Q: What does MACE-MPA-0 (machine-learned potential) give for SrCaLa2Rh in P4/mmm, no. 123?
A: The wavenumber of the lowest-lying optical phonon at the Brillouin zone centre (negative if imaginary) is 38.51 1/cm.

Task: estimate the HSE06+D3(BJ) result for CuSiO3 in Pmma, no. 51 (uniaxial strain ∥ [010]: +1.5%) (remark: not the ground state).
Answer: wavenumber of the lowest-lying optical phonon at the Brillouin zone centre (negative if imaginary) 46.25 1/cm

Q: What does rVV10 give for Hf2SnS3Te3 in P3m1?
A: The wavenumber of the lowest-lying optical phonon at the Brillouin zone centre (negative if imaginary) is 15.22 1/cm.

Task: estimate the PBEsol result for In4Ga3Sb2As5 in R3m, no. 160.
Answer: wavenumber of the lowest-lying optical phonon at the Brillouin zone centre (negative if imaginary) 24.85 1/cm, κl,avg (300 K) 12.01 W/(m K), κph(300 K) perpendicular to the c axis 13.28 W/(m K), phonon thermal conductivity along the c-axis at room temperature 9.465 W/(m K) and lattice thermal conductivity (κxx + κyy + κzz)/3 at room temperature with one isotope per element 12.08 W/(m K)

Q: What does PET-OMat-S (machine-learned potential) give for LaAuZnSb2 in P3m1?
A: The wavenumber of the lowest-lying optical phonon at the Brillouin zone centre (negative if imaginary) is 51.75 1/cm.

Q: What does PET-OMat-S (machine-learned potential) give for SrCaSb4 in P-1, no. 2 (-1% equibiaxial strain in (001))?
A: The wavenumber of the lowest-lying optical phonon at the Brillouin zone centre (negative if imaginary) is 35.77 1/cm.

Task: estimate the PBEsol result for HgZnTe2 in I-42d, no. 122 (at 3 GPa).
Answer: wavenumber of the lowest-lying optical phonon at the Brillouin zone centre (negative if imaginary) 20.86 1/cm

Q: What does PET-OMat-S (machine-learned potential) give for In3Al3P5As in Cm, no. 8?
A: The wavenumber of the lowest-lying optical phonon at the Brillouin zone centre (negative if imaginary) is 56.96 1/cm.

Q: What does SevenNet-0 (machine-learned potential) give for RbAcSe2 in P63/mmc, no. 194?
A: The wavenumber of the lowest-lying optical phonon at the Brillouin zone centre (negative if imaginary) is 21.52 1/cm.

Q: What does rVV10 give for HfTi2S5Se in P3m1?
A: The wavenumber of the lowest-lying optical phonon at the Brillouin zone centre (negative if imaginary) is 23.08 1/cm.

Q: What does r2SCAN give for ZnAlAsS in R3m?
A: The wavenumber of the lowest-lying optical phonon at the Brillouin zone centre (negative if imaginary) is 74.43 1/cm, the ⟨ε∞⟩ is 6.755 and the polarization-averaged long-wavelength refractive index is 2.599.

Task: estimate the PET-OMat-S+D3(BJ) (machine-learned potential) result for ZrSHCl in R3m (-1.2% uniaxial strain along [1-100]).
Answer: wavenumber of the lowest-lying optical phonon at the Brillouin zone centre (negative if imaginary) 185.3 1/cm

Q: What does PBEsol give for CrSbF6 in R-3, no. 148?
A: The wavenumber of the lowest-lying optical phonon at the Brillouin zone centre (negative if imaginary) is 91.09 1/cm.

Task: estimate the r2SCAN result for LaAuO3 in Ama2, no. 40.
Answer: wavenumber of the lowest-lying optical phonon at the Brillouin zone centre (negative if imaginary) 93.72 1/cm

Task: estimate the PBEsol result for BaSrMgB2S6 in Cm, no. 8 (-1% equibiaxial strain in (100)).
Answer: wavenumber of the lowest-lying optical phonon at the Brillouin zone centre (negative if imaginary) -51.70 1/cm, ⟨ε∞⟩ 5.414 and polarization-averaged long-wavelength refractive index 2.327

Task: estimate the r2SCAN result for Ga3P2Sb in I-4m2, no. 119 (at 3 GPa).
Answer: wavenumber of the lowest-lying optical phonon at the Brillouin zone centre (negative if imaginary) 70.91 1/cm, κl,avg (300 K) 29.65 W/(m K), κph(300 K) perpendicular to the c axis 33.56 W/(m K) and lattice thermal conductivity (κxx + κyy + κzz)/3 at room temperature with one isotope per element 30.95 W/(m K)

Task: estimate the PET-OMat-S (machine-learned potential) result for Fe9Ge in C2/m, no. 12 (at 10 GPa).
Answer: wavenumber of the lowest-lying optical phonon at the Brillouin zone centre (negative if imaginary) 154.1 1/cm

Q: What does r2SCAN give for Mg3Nd in Fm-3m, no. 225?
A: The wavenumber of the lowest-lying optical phonon at the Brillouin zone centre (negative if imaginary) is 164.0 1/cm.

Task: estimate the r2SCAN result for Fe4HfSi3 in P4/mmm, no. 123 (-3% equibiaxial strain in (001)).
Answer: wavenumber of the lowest-lying optical phonon at the Brillouin zone centre (negative if imaginary) 176.1 1/cm

Task: estimate the HSE06 result for BaS2 in Immm, no. 71 (+2.4% equibiaxial strain in (010)).
Answer: wavenumber of the lowest-lying optical phonon at the Brillouin zone centre (negative if imaginary) 98.51 1/cm

Task: estimate the MACE-MPA-0 (machine-learned potential) result for NbIr3Si4 in R3.
Answer: wavenumber of the lowest-lying optical phonon at the Brillouin zone centre (negative if imaginary) 58.73 1/cm

Q: What does PBEsol give for KCaBr3 in Cmcm (-2.25% biaxial strain in the (001) plane)?
A: The wavenumber of the lowest-lying optical phonon at the Brillouin zone centre (negative if imaginary) is 41.06 1/cm.

Task: estimate the PBEsol result for SrPd2SiP in I4mm, no. 107.
Answer: wavenumber of the lowest-lying optical phonon at the Brillouin zone centre (negative if imaginary) 101.4 1/cm

Task: estimate the PBEsol result for Ti5Te in Cmmm, no. 65 (at 8 GPa).
Answer: wavenumber of the lowest-lying optical phonon at the Brillouin zone centre (negative if imaginary) -81.81 1/cm

Q: What does PET-OMAD-S (machine-learned potential) give for Al4SbBi3 in P-43m?
A: The wavenumber of the lowest-lying optical phonon at the Brillouin zone centre (negative if imaginary) is 44.37 1/cm.

Task: estimate the GAM result for Hg7Sn in Fm-3m, no. 225.
Answer: wavenumber of the lowest-lying optical phonon at the Brillouin zone centre (negative if imaginary) 17.25 1/cm

Task: estimate the PBEsol result for VMnRu2 in P4/mmm, no. 123.
Answer: wavenumber of the lowest-lying optical phonon at the Brillouin zone centre (negative if imaginary) 103.9 1/cm

Task: estimate the PBEsol result for Nb5Mo in Cmmm, no. 65 (uniaxial strain ∥ [010]: -3.6%).
Answer: wavenumber of the lowest-lying optical phonon at the Brillouin zone centre (negative if imaginary) 126.9 1/cm

Task: estimate the PET-MAD-S 1.6 (machine-learned potential) result for GaB2P2Sb in P3m1.
Answer: wavenumber of the lowest-lying optical phonon at the Brillouin zone centre (negative if imaginary) 88.83 1/cm, κl,avg (300 K) 66.72 W/(m K), κph(300 K) perpendicular to the c axis 71.82 W/(m K), phonon thermal conductivity along the c-axis at room temperature 56.53 W/(m K) and lattice thermal conductivity (κxx + κyy + κzz)/3 at room temperature with one isotope per element 74.09 W/(m K)

Q: What does SevenNet-l3i5 (machine-learned potential) give for Cs2KZrOH5 in I4mm, no. 107?
A: The wavenumber of the lowest-lying optical phonon at the Brillouin zone centre (negative if imaginary) is -54.48 1/cm.

Q: What does LDA give for Ga4SnSb2Te in I-42m, no. 121 (at 4 GPa)?
A: The wavenumber of the lowest-lying optical phonon at the Brillouin zone centre (negative if imaginary) is 40.74 1/cm.

Q: What does PET-MAD-S 1.6 (machine-learned potential) give for SnGe12Si3 in P3m1 (+1.5% biaxial strain in the (0001) plane)?
A: The wavenumber of the lowest-lying optical phonon at the Brillouin zone centre (negative if imaginary) is 29.90 1/cm.